Computed values

Q: What does LAK on r2SCAN geometries give for Si₃Ge (P-4m2) with a substitutional C concentration of 7.5×10²⁰/cm³ (2.08% of Si lattice sites) (ordered alloy, periodic array of neutral dopants, site beside 4 Si, at the undoped r2SCAN lattice, site symmetry -42m, no spin-orbit coupling) (remark: not checked against measurements; another form is close in energy, and other methods may prefer it)?
A: The dopant scattering potential for electrons (rms matrix element times cell volume, between states 0.57 Å⁻¹ apart and 0.21 eV from the band edge) is 49 eV Å³.

Q: What does DFT-r2SCAN give for R3m InGaZnO₄ with 25% of the In atoms replaced by B (3.1×10²¹ cm⁻³) (non-SOC calculation, crystal with distinct Ga and Zn layers, ordered array of charge-neutral dopants, local symmetry Cs, undoped lattice constants from r2SCAN) (remark: not checked against measurements; the host is distorted throughout the cell)?
A: The dopant scattering potential for electrons (rms matrix element times cell volume, between states 1.12 Å⁻¹ apart and 2.69 eV from the band edge) is 27 eV Å³.

Task: estimate the DFT-r2SCAN result for antimony-doped silicon (Fd-3m) with a substitutional dopant concentration of 3.9×10²⁰ cm⁻³ (0.781 at.%) (periodic neutral impurities, r2SCAN lattice of the undoped host, spin-orbit coupling neglected) (remark: not checked against measurements).
Answer: dopant scattering potential for electrons (rms matrix element times cell volume, between states 0.58 Å⁻¹ apart and 0.04 eV from the band edge) 7 eV Å³

Task: estimate the TASK on r2SCAN geometries result for R3m InGaZnO₄ with Sb substituted for 6.25% of the Zn atoms (7.7×10²⁰ cm⁻³) (non-SOC calculation, crystal with distinct Ga and Zn layers, ordered array of charge-neutral dopants, local symmetry Cs, undoped lattice constants from r2SCAN) (remark: not checked against measurements).
Answer: dopant scattering potential for electrons (rms matrix element times cell volume, between states 0.60 Å⁻¹ apart and 1.09 eV from the band edge) 140 eV Å³

Task: estimate the HSE06 on r2SCAN geometries result for InGaZnO4 (R3m) with Nb on 25% of the Zn sites (3.1×10²¹ cm⁻³) (crystal with Ga and Zn in separate layers, periodic array of neutral dopants, at the undoped r2SCAN lattice, no spin-orbit coupling) (remark: not checked against measurements).
Answer: dopant scattering potential for electrons (rms matrix element times cell volume, between states 1.12 Å⁻¹ apart and 2.69 eV from the band edge) 22 eV Å³

Q: What does TASK on r2SCAN geometries give for InGaZnO4 (R3m) with Mg on 11.1% of the Zn sites (1.4×10²¹ cm⁻³) (crystal with Ga and Zn in separate layers, periodic array of neutral dopants, at the undoped r2SCAN lattice, no spin-orbit coupling) (remark: not checked against measurements)?
A: The dopant scattering potential for electrons (rms matrix element times cell volume, between states 0.73 Å⁻¹ apart and 1.51 eV from the band edge) is 21 eV Å³.

Q: What does TASK on r2SCAN geometries give for antimony-doped SnO₂ (space group P42/mnm) with 4.17% of the tin substituted (1.1×10²¹ dopant atoms/cm³) (periodic neutral impurities, r2SCAN lattice of the undoped host, spin-orbit coupling neglected) (remark: not checked against measurements)?
A: The dopant scattering potential for electrons (rms matrix element times cell volume, between states 0.65 Å⁻¹ apart and 1.50 eV from the band edge) is 120 eV Å³.

Q: What does HSE06 on r2SCAN geometries give for β-Ga2O3 (C2/m) with W on 4.17% of the Ga sites (1.6×10²¹ cm⁻³) (periodic array of neutral dopants, site beside 6 O, at the undoped r2SCAN lattice, site symmetry m, no spin-orbit coupling) (remark: not checked against measurements)?
A: The dopant scattering potential for electrons (rms matrix element times cell volume, between states 0.67 Å⁻¹ apart and 1.21 eV from the band edge) is 52 eV Å³.

Task: estimate the LAK on r2SCAN geometries result for heavily zirconium-doped SnO₂ (P42/mnm) with 2.08% tin-site substitution (5.7×10²⁰ cm⁻³) (periodic neutral impurities, r2SCAN lattice of the undoped host, spin-orbit coupling neglected) (remark: not checked against measurements).
Answer: dopant scattering potential for electrons (rms matrix element times cell volume, between states 0.57 Å⁻¹ apart and 1.07 eV from the band edge) 62 eV Å³

Q: What does DFT-r2SCAN give for GaAs (F-43m) with Se on 1.56% of the As sites (3.4×10²⁰ cm⁻³) (periodic array of neutral dopants, at the undoped r2SCAN lattice, no spin-orbit coupling) (remark: not checked against measurements)?
A: The dopant scattering potential for electrons (rms matrix element times cell volume, between states 0.96 Å⁻¹ apart and 0.43 eV from the band edge) is 100 eV Å³.

Q: What does TASK on r2SCAN geometries give for SnO2 (P42/mnm) with Br on 2.08% of the O sites (1.1×10²¹ cm⁻³) (periodic array of neutral dopants, at the undoped r2SCAN lattice, site symmetry m, no spin-orbit coupling) (remark: not checked against measurements; another form is close in energy, and other methods may prefer it)?
A: The dopant scattering potential for electrons (rms matrix element times cell volume, between states 0.65 Å⁻¹ apart and 1.50 eV from the band edge) is 74 eV Å³.

Task: estimate the DFT-r2SCAN result for the 3C polytype of SiC (F-43m) with antimony substituting for 3.7% of the silicon at a dopant density of 1.8×10²¹ cm⁻³ (periodic neutral impurities, r2SCAN lattice of the undoped host, spin-orbit coupling neglected) (remark: not checked against measurements).
Answer: dopant scattering potential for electrons (rms matrix element times cell volume, between states 0.96 Å⁻¹ apart and 0.89 eV from the band edge) 4 eV Å³